{"formula": "amorphous Al2O3 with 7.2 OH per nm²", "case": "reaction O-H* + SiMe2(nBu)(NMe2) → O-SiMe2(nBu)* + HNMe2 (SiMe2(nBu)(NMe2) = butyl(dimethylamino)dimethylsilane), 2.22 nm² cell, gas at 10 Pa", "xc": "transition-state theory on rev-vdW-DF2//r²SCAN+rVV10", "remark": "not checked against measurements; one patch of a glass that a learned potential made; the slab has a lower form", "−k_B d ln k_des/d(1/T) of the gaseous product at 250 °C [eV]": 0.26, "250 °C desorption rate constant of the gaseous product, as log10(k/s⁻¹)": 13.0}
{"formula": "amorphous Si3N4 with 4.3 NH2 and 4.3 NH per nm²", "case": "reaction N-H* + Si2Cl6 → N-Si(SiCl3)Cl2* + HCl, 1.16 nm² cell, gas at 10 Pa", "xc": "transition-state theory on rev-vdW-DF2//r²SCAN+rVV10", "remark": "not checked against measurements; its edge-sharing tetrahedra may be unusually reactive; one patch of a glass that a learned potential made; the adsorbed by-product has given its proton to another atom; the slab has a lower form", "−k_B d ln k_des/d(1/T) of the gaseous product at 250 °C [eV]": 0.64, "250 °C desorption rate constant of the gaseous product, as log10(k/s⁻¹)": 10.4}
{"formula": "hydroxylated m-ZrO2(-111), bridging OH coverage 4.5 nm⁻²", "case": "reaction O-H* + HfCp(OMe)3 → O-Hf(OMe)3* + CpH (HfCp(OMe)3 = (cyclopentadienyl)trimethoxohafnium), cell footprint 1.33 nm², gas pressure set to 10 Pa", "xc": "transition-state theory on rev-vdW-DF2//r²SCAN+rVV10", "remark": "not checked against measurements", "−k_B d ln k_des/d(1/T) of the gaseous product at 250 °C [eV]": 0.49, "250 °C desorption rate constant of the gaseous product, as log10(k/s⁻¹)": 11.2}
{"formula": "amorphous HfO2 with 6.7 OH/nm²", "case": "reaction O-H* + WF6 → O-WF5* + HF, cell footprint 1.19 nm², gas pressure set to 10 Pa", "xc": "transition-state theory on ωB97M-V//r²SCAN+rVV10", "remark": "not checked against measurements; one patch of a glass that a learned potential made", "−k_B d ln k_des/d(1/T) of the gaseous product at 250 °C [eV]": 0.58, "250 °C desorption rate constant of the gaseous product, as log10(k/s⁻¹)": 10.6}